[PBE+D3(BJ)] SrGa₂Al₂ in Imm2, #44, neutral Sr-on-Al antisite defect (SrAl) (5-fold site), 25-atom supercell, referenced to the pure elements (remark: doubtful: it includes the strain energy of another functional's geometry): formation enthalpy = 1.92 eV
[r2SCAN meta-GGA] InAl₅PAs₅ in Cm, #8, neutral In-on-Al antisite defect (InAl) (site 3 of 5), 36-atom supercell, referenced to the pure elements: formation enthalpy = 0.57 eV
[PET-OMat-S (machine-learned potential)] GaSe, neutral Se vacancy (VSe) in a sheet, Ga-rich environment, 36 atoms per supercell: formation enthalpy = 1.46 eV
[MACE-MPA-0 (machine-learned potential)] ordered ZnGa₁.₅Al₀.₅O₄ in R3̄m, #166, neutral Ga-on-Zn antisite defect (GaZn), 28-atom supercell, referenced to the pure elements: formation enthalpy = -0.11 eV
[DFT (PBEsol)] WMo₂Si₆ in C222, #21, neutral W vacancy (VW), 36-atom supercell, referenced to the pure elements: formation enthalpy = 2.68 eV
[PBE+D3] Li₃Ag₃Cl₅Br in P3m1, #156, neutral Ag vacancy (VAg) (site 2 of 3), 36-atom supercell, referenced to the pure elements (remark: doubtful: it includes the strain energy of another functional's geometry): formation enthalpy = 0.81 eV
[PET-OMat-S (machine-learned potential)] ordered Ga₀.₆Al₀.₄P₀.₄As₀.₆ in Cm, #8, neutral As-on-P antisite defect (AsP) (next to 3 Al and 1 Ga), 30-atom supercell, referenced to the pure elements: formation enthalpy = 0.22 eV
[DFT (PBEsol)] ScInN2 in R-3m, neutral In-on-Sc antisite, under +1.6% of biaxial strain in the (0001) plane ({111} on the underlying cubic axes), 28-atom cell, from the pure elements: formation enthalpy = 4.50 eV
[DFT (PBEsol)] ordered Sn₀.₅Ge₀.₂₅Si₀.₂₅ in R3m, #160, neutral Si-on-Sn antisite defect (SiSn) (next to 1 Si and 3 Sn), 28-atom supercell, referenced to the pure elements (remark: doubtful: it includes the strain energy of another functional's geometry): formation enthalpy = -0.01 eV
[DFT (PBEsol)] Cd₃SeTe₂ in P3m1, #156, neutral Te vacancy (VTe) (site 2 of 4), 36-atom supercell, referenced to the pure elements: formation enthalpy = 2.41 eV
[DFT (PBE)] In₃PAs₂ in P3m1, #156, neutral P-on-In antisite defect (PIn) (next to 4 As), 24-atom supercell, referenced to the pure elements (remark: doubtful): formation enthalpy = 1.87 eV
[DFT (PBE)] NaLiPt4 in F-43m, neutral Na vacancy, 24-atom cell, from the pure elements: formation enthalpy = 2.27 eV
[r2SCAN meta-GGA] Ti₂ZrCN₂ in I4mm, #107, neutral N-on-C antisite defect (NC), 30-atom supercell, referenced to the pure elements: formation enthalpy = -1.65 eV
[SevenNet-0 (machine-learned potential)] rhombohedral GaF₃, neutral Ga vacancy (VGa), F-rich environment, 32 atoms per supercell: formation enthalpy = 3.36 eV
[DFT (PBEsol)] ordered Mg₀.₅Zn₀.₅Se in P3m1, #156, neutral Zn vacancy (VZn), 36-atom supercell, referenced to the pure elements (remark: doubtful: it includes the strain energy of another functional's geometry): formation enthalpy = 3.59 eV
[PET-OMAD-S (machine-learned potential)] ordered In₀.₂₅Ga₀.₇₅Se₀.₂₅S₀.₇₅ in P3m1, #156, neutral Cu in an interstitial position (Cuᵢ), 32-atom supercell, referenced to the pure elements (remark: doubtful: it includes the strain energy of another functional's geometry): formation enthalpy = 1.03 eV
[rVV10] TiSnSe₄ in P3m1, #156, neutral Ti self-interstitial (Tiᵢ), 24-atom supercell, referenced to the pure elements (remark: doubtful): formation enthalpy = -1.71 eV
[PBE+D3(BJ)] ordered Hg₀.₅Zn₀.₅S₀.₅Se₀.₅ in R3m, #160, neutral S vacancy (VS), 28-atom supercell, referenced to the pure elements (remark: doubtful: it includes the strain energy of another functional's geometry): formation enthalpy = 2.24 eV
[SevenNet-l3i5 (machine-learned potential)] NbFeSb half-Heusler, neutral Cu in an interstitial position (Cuᵢ), 24-atom supercell, referenced to the pure elements: formation enthalpy = 1.27 eV
[DFT (PBE)] tetragonal WO₃ in P4/nmm, #129, neutral W vacancy (VW), W-rich environment, 32 atoms per supercell (remark: doubtful): formation enthalpy = 17.48 eV
[PET-OMat-S (machine-learned potential)] marcasite FeS₂, neutral S vacancy (VS), Fe-rich environment, 24 atoms per supercell: formation enthalpy = 1.81 eV
[DFT-LDA] ordered Ga₀.₂₅Al₀.₇₅N in P3m1, #156, neutral Al vacancy (VAl) (site 3 of 3), 32-atom supercell, referenced to the pure elements: formation enthalpy = 9.76 eV
[r2SCAN meta-GGA] ZrTiNbN₃ in Imm2, #44, neutral Zr-on-Nb antisite defect (ZrNb), 30-atom supercell, referenced to the pure elements: formation enthalpy = -1.52 eV
[PET-OMat-S+D3(BJ) (machine-learned potential)] ordered Ge₁.₅Si₁.₅N₄ in R3, #146, neutral Si vacancy (VSi), 28-atom supercell, referenced to the pure elements: formation enthalpy = 10.11 eV